Calculated properties

Compound & Symmetry & Case & Theory & Remark & Substitutional energy [eV] \\
\hline
Rh2SrSiGe & I4mm & As atom occupying a Ge lattice site, 1 in 5 & DFT-r2SCAN & - & -0.22 \\
GaIn3Sb4 & C2 & Sn atom occupying a Sb lattice site (site 1 of 2), 1 in 12 & PET-OMat-S (machine-learned potential) & - & 0.08 \\
hexagonal TiB2 & - & Ir atom occupying a Ti lattice site, 1 in 8 & r2SCAN+SOC & - & 4.85 \\
ZnMgSe2 & I-42d & In atom occupying a Mg lattice site, 1 in 8 & DFT-r2SCAN & - & 2.64 \\
SiO2 & P6322 & Pb substituting for Si, 1 in 12 & DFT-PBEsol & - & 7.57 \\
In4NP3 & Pmm2 & S substituting for N, 1 in 4 & r2SCAN+D3(BJ)-ATM & - & -1.73 \\
CuNaCsP & P2_1/m & Se atom occupying a P lattice site, 1 in 8 & DFT-PBEsol & doubtful & -0.51 \\
Pb7S2Te5 & P-1 & In atom occupying a Pb lattice site (next to 3 S and 3 Te), 1 in 14 & SCAN+rVV10 & doubtful: it includes the strain energy of another functional's geometry & 0.43 \\
Sc3SiC & Pm-3m & Al atom occupying a Si lattice site, 1 in 7 & DFT-r2SCAN & - & 0.25 \\
tetradymite Bi2Te2S & - & Br atom occupying a Te lattice site, 1 in 14 & MACE-MPA-0+D3(BJ) (machine-learned potential) & - & -0.81 \\
Ni9Zn2Sb & P4/mmm & P substituting for Sb, 1 in 4 & MACE-MPA-0 (machine-learned potential) & - & -0.47 \\
PtSi2 & Pnnm & Ir atom occupying a Pt lattice site, 1 in 8 & DFT-r2SCAN & - & -0.01 \\
AlZnSiN3 & P1 & B atom occupying an Al lattice site, 1 in 6 & MACE-MPA-0 (machine-learned potential) & - & 2.11 \\
InLa3Mg2 & C2/m & Sn atom occupying an In lattice site, 1 in 4 & DFT-r2SCAN & - & -0.54 \\
AgNb2F12 & - & Br atom occupying a F lattice site (site 3 of 6) in a sheet, 1 in 24 & MS1 & doubtful: it includes the strain energy of another functional's geometry & 1.28 \\
SnIn2SrO6 & R3 & Ga atom occupying a Sn lattice site, 1 in 4 & r2SCAN+D3(BJ) & - & 2.15 \\
anticotunnite Li2O & - & Au atom occupying a Li lattice site (4-fold site), 1 in 32 & SCAN+rVV10 & doubtful: it includes the strain energy of another functional's geometry & 4.40 \\
Sn4Ni3IrSr2 & P-4m2 & Pd atom occupying a Ni lattice site (4-fold site), 1 in 12 & SevenNet-0 (machine-learned potential) & - & -0.73 \\
In2Cu3Pd3 & Pmmm & Ag atom occupying a Pd lattice site (site 2 of 3), 1 in 12 & SevenNet-l3i5 (machine-learned potential) & - & 0.90 \\
HfPt2SSe5 & P3m1 & Te substituting for Se (site 5 of 5), 1 in 20 & DFT-r2SCAN & doubtful: it includes the strain energy of another functional's geometry & 0.97 \\
ZrHf2S3Se3 & R3 & Mo atom occupying a Zr lattice site, 1 in 4 & rVV10 & - & 3.65 \\
ZnPd5Ti4 & P4/mmm & Au atom occupying a Pd lattice site (site 3 of 3), 1 in 20 & DFT-PBEsol & - & 0.43 \\
SnPtSe4 & P-3m1 & Ga substituting for Sn, 1 in 4 & PET-OMAD-S (machine-learned potential) & doubtful: it includes the strain energy of another functional's geometry & -0.07 \\
FeNb3Zr2 & R-3m & Ru atom occupying a Fe lattice site, 1 in 4 & PET-OMat-S (machine-learned potential) & - & -0.85 \\